First-principles data

compound	space group	system	method	result
monoclinic MgTeO4	P2/c, monoclinic	-	the Bethe-Salpeter equation (on r²SCAN's bands)	BSE-calculated electron–hole binding energy of the lowest-lying spin-singlet exciton 0.608 eV; splitting between the lowest singlet and the lowest bright exciton 69 meV; energy spacing from the lowest singlet exciton (S1) to the first nondark one 69 meV; total oscillator strength of the lowest bright exciton 0.31 per nm³; lowest bright exciton oscillator strength for optimally polarised light 0.9 per nm³; singlet–triplet energy gap ΔEST 251.4 meV
monoclinic ThTlF5	P21/c, monoclinic	-	the Bethe-Salpeter equation (on r²SCAN's bands)	BSE-calculated electron–hole binding energy of the lowest-lying spin-singlet exciton 1.260 eV; singlet–triplet energy gap ΔEST 636.8 meV; lowest bright exciton oscillator strength for optimally polarised light 10.1 per nm³; total oscillator strength of the lowest bright exciton 3.36 per nm³; energy spacing from the lowest singlet exciton (S1) to the first nondark one 0.000 meV; splitting between the lowest singlet and the lowest bright exciton 0.000 meV
orthorhombic (CH3NH3)2CdBr4	Cmce, orthorhombic	-	the Bethe-Salpeter equation (on r²SCAN's bands)	BSE-calculated electron–hole binding energy of the lowest-lying spin-singlet exciton 0.823 eV; singlet–triplet energy gap ΔEST 355.0 meV; lowest bright exciton oscillator strength for optimally polarised light 1.65 per nm³; total oscillator strength of the lowest bright exciton 0.55 per nm³; energy spacing from the lowest singlet exciton (S1) to the first nondark one 143 meV; splitting between the lowest singlet and the lowest bright exciton 143 meV
cubic potassium magnesium hydride (KMgH3)	Pm-3m, cubic	-	the Bethe-Salpeter equation (on r²SCAN's bands)	BSE-calculated electron–hole binding energy of the lowest-lying spin-singlet exciton 0.765 eV; singlet–triplet energy gap ΔEST 597.3 meV; lowest bright exciton oscillator strength for optimally polarised light 43.0 per nm³; total oscillator strength of the lowest bright exciton 43.02 per nm³; energy spacing from the lowest singlet exciton (S1) to the first nondark one 0.000 meV; splitting between the lowest singlet and the lowest bright exciton 0.000 meV
monoclinic indium tantalate	-	-	the Bethe-Salpeter equation (on r²SCAN's bands)	BSE-calculated electron–hole binding energy of the lowest-lying spin-singlet exciton 0.743 eV; singlet–triplet energy gap ΔEST 114.3 meV; lowest bright exciton oscillator strength for optimally polarised light 0.4 per nm³; total oscillator strength of the lowest bright exciton 0.14 per nm³; energy spacing from the lowest singlet exciton (S1) to the first nondark one 105 meV; splitting between the lowest singlet and the lowest bright exciton 105 meV
orthorhombic Na2Ca2C3O9	Amm2, orthorhombic	-	the Bethe-Salpeter equation (on r²SCAN's bands)	BSE-calculated electron–hole binding energy of the lowest-lying spin-singlet exciton 2.632 eV; singlet–triplet energy gap ΔEST 286.7 meV; energy spacing from the lowest singlet exciton (S1) to the first nondark one 1378 meV; splitting between the lowest singlet and the lowest bright exciton 1737 meV
hexagonal Ta7BiO19	P-6c2, hexagonal	-	the Bethe-Salpeter equation (on r²SCAN's bands)	BSE-calculated electron–hole binding energy of the lowest-lying spin-singlet exciton 0.503 eV; singlet–triplet energy gap ΔEST 60.8 meV; lowest bright exciton oscillator strength for optimally polarised light 0.4 per nm³; total oscillator strength of the lowest bright exciton 0.14 per nm³; energy spacing from the lowest singlet exciton (S1) to the first nondark one 67 meV; splitting between the lowest singlet and the lowest bright exciton 149 meV
α-Bi2O2(SeO3)	Aem2	-	the Bethe-Salpeter equation (on r²SCAN's bands)	BSE-calculated electron–hole binding energy of the lowest-lying spin-singlet exciton 0.407 eV; splitting between the lowest singlet and the lowest bright exciton 0.000 meV; energy spacing from the lowest singlet exciton (S1) to the first nondark one 0.000 meV; total oscillator strength of the lowest bright exciton 0.83 per nm³; lowest bright exciton oscillator strength for optimally polarised light 2.5 per nm³
ScGaO3	P63cm	gap: HSE06	the Bethe-Salpeter equation (on r²SCAN's bands)	BSE-calculated electron–hole binding energy of the lowest-lying spin-singlet exciton 0.296 eV; splitting between the lowest singlet and the lowest bright exciton 97 meV; energy spacing from the lowest singlet exciton (S1) to the first nondark one 97 meV; total oscillator strength of the lowest bright exciton 1.33 per nm³; lowest bright exciton oscillator strength for optimally polarised light 1.3 per nm³; singlet–triplet energy gap ΔEST 44.2 meV
orthorhombic ZnSr2S3	Pnma, orthorhombic	-	the Bethe-Salpeter equation (on r²SCAN's bands)	BSE-calculated electron–hole binding energy of the lowest-lying spin-singlet exciton 0.206 eV; energy spacing from the lowest singlet exciton (S1) to the first nondark one 150 meV
orthorhombic Si2CN4	Aea2, orthorhombic	-	the Bethe-Salpeter equation (on r²SCAN's bands)	BSE-calculated electron–hole binding energy of the lowest-lying spin-singlet exciton 1.793 eV; singlet–triplet energy gap ΔEST 644.1 meV; lowest bright exciton oscillator strength for optimally polarised light 2.3 per nm³; total oscillator strength of the lowest bright exciton 0.78 per nm³; energy spacing from the lowest singlet exciton (S1) to the first nondark one 1165 meV; splitting between the lowest singlet and the lowest bright exciton 1165 meV
dolomite-type barium titanium borate	-	-	the Bethe-Salpeter equation (on r²SCAN's bands)	BSE-calculated electron–hole binding energy of the lowest-lying spin-singlet exciton 1.202 eV; splitting between the lowest singlet and the lowest bright exciton 417 meV; energy spacing from the lowest singlet exciton (S1) to the first nondark one 417 meV; total oscillator strength of the lowest bright exciton 0.30 per nm³; lowest bright exciton oscillator strength for optimally polarised light 0.5 per nm³; singlet–triplet energy gap ΔEST 62.4 meV
hexagonal ScK3Si2O7	P63/mmc, hexagonal	-	the Bethe-Salpeter equation (on r²SCAN's bands)	BSE-calculated electron–hole binding energy of the lowest-lying spin-singlet exciton 0.804 eV; splitting between the lowest singlet and the lowest bright exciton 382 meV; energy spacing from the lowest singlet exciton (S1) to the first nondark one 382 meV; total oscillator strength of the lowest bright exciton 0.15 per nm³; lowest bright exciton oscillator strength for optimally polarised light 0.2 per nm³
orthorhombic Al2Sr2O5	Ima2, orthorhombic	-	the Bethe-Salpeter equation (on r²SCAN's bands)	BSE-calculated electron–hole binding energy of the lowest-lying spin-singlet exciton 0.440 eV; energy spacing from the lowest singlet exciton (S1) to the first nondark one 419 meV; splitting between the lowest singlet and the lowest bright exciton 419 meV
trigonal Ti4Li2O9	P-3c1, trigonal	-	the Bethe-Salpeter equation (on r²SCAN's bands)	BSE-calculated electron–hole binding energy of the lowest-lying spin-singlet exciton 0.793 eV; splitting between the lowest singlet and the lowest bright exciton 0.000 meV; energy spacing from the lowest singlet exciton (S1) to the first nondark one 0.000 meV; total oscillator strength of the lowest bright exciton 2.53 per nm³; lowest bright exciton oscillator strength for optimally polarised light 3.8 per nm³; singlet–triplet energy gap ΔEST 72.2 meV
RbPO3	Pnma	-	the Bethe-Salpeter equation (on r²SCAN's bands)	BSE-calculated electron–hole binding energy of the lowest-lying spin-singlet exciton 1.334 eV; singlet–triplet energy gap ΔEST 248.3 meV; lowest bright exciton oscillator strength for optimally polarised light 0.7 per nm³; total oscillator strength of the lowest bright exciton 0.24 per nm³; energy spacing from the lowest singlet exciton (S1) to the first nondark one 0.000 meV; splitting between the lowest singlet and the lowest bright exciton 0.000 meV
orthorhombic AsPO5	P212121, orthorhombic	-	the Bethe-Salpeter equation (on r²SCAN's bands)	BSE-calculated electron–hole binding energy of the lowest-lying spin-singlet exciton 0.940 eV; singlet–triplet energy gap ΔEST 269.9 meV; energy spacing from the lowest singlet exciton (S1) to the first nondark one 13 meV; splitting between the lowest singlet and the lowest bright exciton 600 meV
aluminate sodalite Al6Sr4O12Se	-	-	the Bethe-Salpeter equation (on r²SCAN's bands)	BSE-calculated electron–hole binding energy of the lowest-lying spin-singlet exciton 0.831 eV; singlet–triplet energy gap ΔEST 251.7 meV; lowest bright exciton oscillator strength for optimally polarised light 1.34 per nm³; total oscillator strength of the lowest bright exciton 1.34 per nm³; energy spacing from the lowest singlet exciton (S1) to the first nondark one 0.000 meV; splitting between the lowest singlet and the lowest bright exciton 0.000 meV
thortveitite (Sc2Si2O7)	C2/m	-	the Bethe-Salpeter equation (on r²SCAN's bands)	BSE-calculated electron–hole binding energy of the lowest-lying spin-singlet exciton 1.361 eV; singlet–triplet energy gap ΔEST 50.0 meV; energy spacing from the lowest singlet exciton (S1) to the first nondark one 0.000 meV
two-layer pseudowollastonite (calcium metasilicate)	-	-	the Bethe-Salpeter equation (on r²SCAN's bands)	BSE-calculated electron–hole binding energy of the lowest-lying spin-singlet exciton 0.829 eV; singlet–triplet energy gap ΔEST 121.1 meV; lowest bright exciton oscillator strength for optimally polarised light 1.45 per nm³; total oscillator strength of the lowest bright exciton 0.48 per nm³; energy spacing from the lowest singlet exciton (S1) to the first nondark one 0.000 meV; splitting between the lowest singlet and the lowest bright exciton 254 meV
hexagonal barium titanium oxide	P63/mmc, hexagonal	-	the Bethe-Salpeter equation (on r²SCAN's bands)	BSE-calculated electron–hole binding energy of the lowest-lying spin-singlet exciton 0.354 eV; singlet–triplet energy gap ΔEST 24.7 meV; lowest bright exciton oscillator strength for optimally polarised light 2.3 per nm³; total oscillator strength of the lowest bright exciton 0.76 per nm³; energy spacing from the lowest singlet exciton (S1) to the first nondark one 160 meV; energy of the first bright exciton relative to the lowest singlet 301 meV
half-Heusler BiCoZr	-	-	the Bethe-Salpeter equation (on r²SCAN's bands)	BSE-calculated electron–hole binding energy of the lowest-lying spin-singlet exciton 0.079 eV; singlet–triplet energy gap ΔEST 32.2 meV; lowest bright exciton oscillator strength for optimally polarised light 0.6 per nm³; total oscillator strength of the lowest bright exciton 0.60 per nm³; energy spacing from the lowest singlet exciton (S1) to the first nondark one 31 meV; splitting between the lowest singlet and the lowest bright exciton 31 meV
triclinic Al4Sc4O11	P1, triclinic	-	the Bethe-Salpeter equation (on r²SCAN's bands)	BSE-calculated electron–hole binding energy of the lowest-lying spin-singlet exciton 0.648 eV; singlet–triplet energy gap ΔEST 559.0 meV; lowest bright exciton oscillator strength for optimally polarised light 1.4 per nm³; total oscillator strength of the lowest bright exciton 0.46 per nm³; energy spacing from the lowest singlet exciton (S1) to the first nondark one 0.000 meV; splitting between the lowest singlet and the lowest bright exciton 0.000 meV
cubic ScLiRb2Cl6	Fm-3m, cubic	-	the Bethe-Salpeter equation (on r²SCAN's bands)	BSE-calculated electron–hole binding energy of the lowest-lying spin-singlet exciton 1.720 eV; singlet–triplet energy gap ΔEST 122.6 meV; lowest bright exciton oscillator strength for optimally polarised light 1.9 per nm³; total oscillator strength of the lowest bright exciton 1.86 per nm³; energy spacing from the lowest singlet exciton (S1) to the first nondark one 440 meV; splitting between the lowest singlet and the lowest bright exciton 440 meV